Simulation summary

At the HSE06 level, HfSiO4 in I41/amd (-1% biaxial strain in the (001) plane) shows a calculated band gap of 7.32 eV. In experiments on unstrained HfSiO4 (amorphous), the band gap is 6.0 eV.
At the rev-vdW-DF2 level, Ge3SeTe2 in P3m1 shows a bulk modulus of 38 GPa.
At the SevenNet-l3i5+D3(BJ) (machine-learned potential) level, HgZnCu4Ge2S2Se6 in Cm (+1.5% isotropic strain within the (001) plane) shows an energy relative to the unstrained cell of 2.818 meV/atom and a mean in-plane stress, positive in tension of 1.392 GPa.
According to r2SCAN, PdNb2Te4 in C2/m has a density of states within about 0.2 eV of the Fermi level of 0.584 states/eV per atom, a shear modulus (Hill average) of 26.94 GPa, a Young's modulus (Hill average) of 71.99 GPa, a Poisson's ratio (Hill average) of 0.336, a longitudinal speed of sound in a polycrystal of 3.718 km/s and a transverse speed of sound in a polycrystal of 1.846 km/s.
At the PBEsol level, InNi4Pt in P-6m2 shows a density of states within about 0.2 eV of the Fermi level of 1.468 states/eV per atom, a spin polarisation near the Fermi level of -30.59 % and a largest spin moment on one atom of 0.318 μB.
According to HSE06, Ga3AlAs3Sb in R3m (-2.4% biaxial strain in the (0001) plane) has a volume of 23.5 Å³ per atom.
At the HSE06 level, NiFe2B in I-4 (+0.5% [001] uniaxial strain) shows a net magnetic moment of 1.57 μB per atom.
According to DD-r2SCANH, Ti4MgCaO10 in Amm2 has a calculated band gap of 6.12 eV.
At the mBEEF level, VO2 in Cmcm (+2.25% biaxial strain in the (001) plane) shows a net magnetic moment of 0.33 μB per atom.
At the HLE16 level, W3S2Se4 in P3m1 (+1.5% [11-20] uniaxial strain) shows a hole mass (harmonic mean over directions) of 0.805 m_e.
At the BEEF-vdW level, Ni3CoV3Si5 in R3m shows a density of states within about 0.4 eV of the Fermi level of 0.523 states/eV per atom, a spin polarisation near the Fermi level of 0.38 % and a largest spin moment on one atom of 0.625 μB.
According to PBEsol, Al5Hf3 in Pmmm has a density of states within about 0.2 eV of the Fermi level of 0.491 states/eV per atom.
According to optB88-vdW, Cu4Ni3Ir in Cmm2 has a density of states within about 0.2 eV of the Fermi level of 1.180 states/eV per atom, a spin polarisation near the Fermi level of -28.55 % and a largest spin moment on one atom of 0.235 μB.
At the r2SCAN level, CoAuInSb in P2/m shows a density of states within about 0.2 eV of the Fermi level of 0.492 states/eV per atom.
At the SCAN+rVV10 level, CoMo3V4 in P4/mmm shows a net magnetic moment of 0.17 μB per atom.
At the MACE-MPA-0 (machine-learned potential) level, Ti3Ru4Ir2Al3 in P-3m1 shows a bulk modulus of 238 GPa.
According to LDA, Cu2BeI4 in I-42m has a formation energy of -0.61 eV per atom.
At the BEEF-vdW level, C10H4Cl5NO2S in P-1 (-3% [001] uniaxial strain) shows a mean electron effective mass of 5.18 electron masses.
At the PBEsol level, Mg4GeTeSe4 in I4/m shows a mean electron effective mass of 0.34 electron masses.
At the SOGGA level, C4H5N3O2 in P1 (+1% [010] uniaxial strain) shows a hole mass (harmonic mean over directions) of 1.688 m_e.
At the HSE06 level, ScNaSe2 in P3m1 shows a volume of 25.5 Å³ per atom.
At the SevenNet-0 (machine-learned potential) level, NiLa2Sb in Pnma shows a formation energy of -0.82 eV per atom.
At the PBEsol+D3(BJ) level, C3H8ClNO4 in P2_1/c shows a mean electron effective mass of 1.19 electron masses.
At the SCAN+rVV10 level, Mg2HgZnS4 in I-42m shows a hole mass (harmonic mean over directions) of 0.485 m_e.
At the r2SCAN level, ZrTaCoSi2 in I-4m2 shows a bulk modulus of 167 GPa.
At the PET-OMat-S (machine-learned potential) level, SrPtPb in P213 shows a formation energy of -0.57 eV per atom.
According to PBEsol, VMgBr6 in R-3 has a volume of 25.3 Å³ per atom.
According to PBEsol+SOC, Al3CoTi2 in Cmmm has a calculated band gap of 0.00 eV.
According to PET-OMat-S (machine-learned potential), Cd4KRbCs2P4 in C2/m (-2% isotropic strain within the (010) plane) has an energy relative to the unstrained cell of 4.523 meV/atom and a mean in-plane stress, positive in tension of -1.190 GPa.
According to PBEsol, Pt6Rh2CoSc3 in C2/m (-2.4% isotropic strain within the (001) plane) has a net magnetic moment of 0.13 μB per atom.
According to PBEsol, η-Mn3N2 in I4/mmm (spins alternating (110) planes) has a volume of 9.4 Å³ per atom.
According to r2SCAN, lithium niobate-type zinc metagermanate has a lattice constant a of 5.026 Å, a lattice constant c of 13.07 Å, a density of 6.482 g/cm³ and a mean distance to the nearest neighbour of 1.897 Å.